* B1 N1 (F4̄3m), Mo_B: G0W0@r²SCAN + r²SCAN relaxation energies (remark: less sure for a partly filled d or f shell; the host's gap may be too narrow; a doubtful quasiparticle; not converged with the cell's size; not checked against measurements) E(0/−1) - E_VBM 6.11 eV
* anatase TiO2 (I41/amd), interstitial Au: G0W0@r²SCAN + r²SCAN relaxation energies (remark: a lower state may be missing; spin-orbit coupling matters here, and is left out; less sure for a partly filled d or f shell; the host's gap is unsure; not converged with the cell's size; not checked against measurements) E(+3/+1) - E_VBM 2.19 eV